[vdW-DF-C09] SrCaLaFe3O9 in P3m1, no. 156 (remark: doubtful: it includes the strain energy of another functional's geometry): enthalpy of mixing ΔH_mix from the P-3m1 end members Sr2LaFe3O9 and Ca2LaFe3O9 = 0.990 meV atom⁻¹